As₄HfLu₃ in Cmmm, no. 65 by r²SCAN → mass per unit volume 9.54 g/cc, E_hull (compound itself excluded from the hull) 5 meV per atom, cohesive energy Ec 5.41 eV per atom, Fermi-level density of states 0.20 per eV per atom
GdTeBr in Pmmn by HSE → calculated smallest direct band-gap energy Eg,dir 2.31 eV
spinel zinc gallate, gap: HSE06, wavelength: 589, thickness: 500 by r2SCAN with independent particles and HSE06's gap, at 589 nm → refractive index n at 589 nm (below the direct band gap) 1.902, optical birefringence at λ = 589 nm (provided ħω is below the direct bandgap) 0.000
S₃V in P2₁/m, no. 11, (102) surface by r2SCAN+rVV10 (remark: may be polar) → surface formation energy 0.44 J/m2
HgMgS₄Zn₂ in I4̄2m, no. 121 by r2SCANh, of the electrons alone, at long wavelengths → optical birefringence 0.019, index of refraction 2.289
CuKS₃Zr in Cmcm, no. 63 by Boltzmann equation in r2SCAN → coherence fraction κC/(κP + κC) at room temperature from r2SCAN BTE calculations 7.95 %, max-to-min anisotropy ratio of the phonon thermal conductivity at room temperature from r²SCAN BTE calculations 4.90, lattice thermal conductivity along the least conductive direction at room temperature (BTE, r2SCAN) 0.82 W m⁻¹ K⁻¹, mean fractional phonon linewidth at room temperature from r²SCAN Boltzmann transport calculations 3.25 %, r2SCAN BTE lattice thermal conductivity at room temperature, averaged over x, y and z 2.55 W m⁻¹ K⁻¹
Ag₅Cr₂F₁₂ in P1̄, no. 2, gap: HSE06, wavelength: 193, period: 100, width: 30, height: 150 by r2SCAN, with independent particles → 193 nm refractive index (RI) of the film 1.94, extinction coefficient κ of the film at a wavelength of 193 nm 0.23
OSc₂ in I4₁/amd, no. 141, (100) surface by r²SCAN → workfunction 2.65 eV
Bi₂Sc₅Tl₂ in Cmce, no. 64 by r2SCAN+rVV10 → calculated electronic band gap 0.00 eV
Zr3Al2O in P4132, (100) surface by r²SCAN → surface formation energy 1.95 J/m2
SbSr in P6̄2m, no. 189 by r²SCAN → enthalpy of formation -1.17 eV per atom
IO₅Sm in C2/c, no. 15 by HSE (remark: without LO-TO splitting) → highest-frequency Γ mode without LO–TO splitting 848 1/cm